DFT results

SevenNet-l3i5 (machine-learned potential) gives purple plague (AuAl2) (+2.4% (001) biaxial strain) an energy relative to the unstrained cell of 5.313 meV/atom and a mean in-plane stress, positive in tension of 1.941 GPa. HISS predicts that Ag3 Te4 V1 in P-43m, #215 has an elastic constant C44 of 6.29 GPa, a Poisson's ratio (Hill average) of 0.306, a longitudinal speed of sound in a polycrystal of 2.301 km/s, a transverse speed of sound in a polycrystal of 1.217 km/s and an elastic Debye temperature of 124.4 K. HSE06 gives Al1 Mg1 Zr8 in P4/m, #83 a density of states within about 0.2 eV of the Fermi level of 0.774 states/eV per atom, a shear modulus (Hill average) of 39.47 GPa, a Young's modulus (Hill average) of 102.9 GPa, an elastic constant C11 of 137.2 GPa, an elastic constant C12 of 49.97 GPa and an elastic constant C13 of 77.14 GPa. r2SCAN gives ScInW2O8 in P-3m1 a lowest optical phonon at the zone centre (negative if imaginary) of 25.02 cm⁻¹, a mean electronic relative permittivity of 3.424, a long-wavelength refractive index (mean over directions) of 1.850 and a birefringence (extraordinary less ordinary index) of -0.079. mBEEF predicts that Cs1 Cu1 K4 O2 Se1 in P4/mmm, #123 (ε = +1.5% along [001], all other strain components zero) has a calculated smallest direct gap of 1.607 eV. PBEsol predicts that GaAl2Sb3 in Imm2 has a volume of 29.1 Å³ per atom. WC predicts that ScMnNi4 in F-43m has a net moment of 0.89 μB per atom. PBEsol predicts that Ca2 In1 Mo1 N1 in P4/mmm, #123 has an elastic constant C13 of 64.80 GPa, an elastic constant C33 of 271.5 GPa, an elastic constant C44 of 66.14 GPa, a largest spin moment on one atom of 0.580 μB, a Poisson's ratio (Hill average) of 0.241 and a longitudinal speed of sound in a polycrystal of 5.310 km/s.